- LaCm3(PO4)4 (space group Cm, no. 8): r²SCAN shifted to the HSE06 gap onset of direct absorption at 1 per μm 6.96 eV, calculated onset above band gap 0.04 eV, onset of direct absorption at 10 per μm 7.22 eV, direct absorption at 589 nm 0.00 per μm, efficiency of an ideal solar cell 0.5 μm thick by direct absorption 0.0 %
- ordered Ta0.5Nb0.5Se2 (space group C2/m, no. 12): r²SCAN+rVV10 mean Bader charge (Ta) 1.72 e, mean Bader charge (Nb) 1.58 e, mean Bader charge (Se) -0.83 e
- MgTi2MnIr2Ga2 (space group P-4m2): DFT-r2SCAN elastic constant (C11) 299 GPa, elastic constant (C12) 54.7 GPa, elastic constant (C13) 151 GPa, elastic constant (C33) 207 GPa, elastic constant (C44) 113 GPa, elastic constant (C66) 11.6 GPa
- Pd9AuBi2 (space group P4/mmm): DFT-r2SCAN resistivity times mean free path along worst axis 28.2 ×10⁻¹⁶ Ω m²
- BaSnS3 (space group C2/c, no. 15): r²SCAN+rVV10 (remark: elastically unstable) density 4.57 g/cm³; vs measured: BaSnS3 (monoclinic): density 4.14 g/cm³ (experimental)
- CaSn3Br8 (space group R-3m): r²SCAN+rVV10 shifted to the HSE06 gap refractive index at 589 nm (across c) 2.34, refractive index at 589 nm (along c) 2.24
- V3Mo2Pd (space group P4/mmm, no. 123): DFT-r2SCAN interband ε2 (0.5 eV) 95, interband ε2 (0.75 eV) 77, interband ε2 (1 eV) 76, interband ε2 (1.25 eV) 67, interband ε2 (1.5 eV) 56, interband ε2 (2 eV) 29
- LaAlTe3 (space group C2/m, no. 12): r²SCAN+rVV10 elastic constant (C46) 1.1 GPa